Simulation summary

scandium iodide (ScI₃), Ti_Sc defect in a sheet, site fraction 1/8 by AM05 → total spin moment ms of the cell 1 μB, largest local spin magnetic moment μ_spin 1.018 μB
Zn₃Cd₂SSe₄ in R3m, V_Zn⁰ defect (site 1 of 3), supercell size: 30 atoms by DFT-PBEsol (remark: doubtful) → total spin moment ms of the cell 0.221 μB, largest local spin magnetic moment μ_spin 0.033 μB
TaBiSn₂O₆ in R3, Ga_Sn defect (site 2 of 2), site fraction 1/8 by rMS-RPBEl → total spin moment ms of the cell 0.999 μB, largest local spin magnetic moment μ_spin 0.335 μB
MnPt in P4/mmm, Al_Pt defect, site fraction 1/16 by DFT-r2SCAN → total spin moment ms of the cell 0.000 μB